Simulation summary

compound, space group, functional, remark, E_f [eV per atom]
ordered MgPbSe1.5Te0.5, Cm, r2SCAN+SOC, -, -0.86
InAl2P2Sb, Cm, LDA, doubtful: it includes the strain energy of another functional's geometry, -0.27
tin silicide SnSi5, I-4m2, r2SCAN, -, 0.10
calcium palladium fluoride CaPdF6, Fm-3m, LDA, doubtful: it includes the strain energy of another functional's geometry, -2.43
FrYS2, P63/mmc, PET-MAD-S 1.6+D3(BJ) (machine-learned potential), -, -2.17
MoSi2-type Ti2Pd, I4/mmm, MS2, doubtful: it includes the strain energy of another functional's geometry, -0.46
Na4GaBr5, I4/m, LAK, doubtful: it includes the strain energy of another functional's geometry, -1.69
ordered In0.5Ga0.5Se, R3m, AM05, -, -0.42
Mo-Ru-Ag-Al compound Mo5RuAgAl, Pmm2, PET-OMat-S (machine-learned potential), -, 0.11
Yb3LuCo8, P-4m2, optB88-vdW, doubtful: it includes the strain energy of another functional's geometry, -0.21
CdZn2S2Se, I-4m2, PET-OMAD-S+D3(BJ) (machine-learned potential), -, -0.70
lanthanum nickel germanide LaNiGe, P4/nmm, PET-OMat-S (machine-learned potential), -, -0.69
Ag2CuAsO4, I-4, MS2, doubtful: it includes the strain energy of another functional's geometry, -0.63
Fe-Ru-Al compound FeRu3Al4, P4/mmm, HSE06, -, -0.72
ordered Ga0.5Al0.5Sb, Pmc21, BLYP, doubtful: it includes the strain energy of another functional's geometry, -0.27
Al5P2As2Bi, R3m, r2SCAN-L, -, -0.46
Cr-Rh compound CrRh4, I4/m, r2SCAN+rVV10, doubtful: it includes the strain energy of another functional's geometry, -0.08
double perovskite Sr2AlTaO6, Fm-3m, HSE06, -, -3.21
Ba-Pt-Tl-Sn compound BaPtTlSn2, Imm2, vdW-DF3-opt1, -, -0.60
ordered In0.5Ga1.5SSe2, P1, r2SCAN+SOC, doubtful: it includes the strain energy of another functional's geometry, -0.73
ordered Ba2BO3Br0.5Cl0.5, P3m1, r2SCAN, -, -3.02
barium hafnium oxide Ba3Hf2O7, I4/mmm, r2SCAN, -, -3.52
Ru-Rh compound RuRh3, P4/mmm, r2SCAN, -, 0.02
In4GeBi2S, I-42m, HSE06, -, -0.13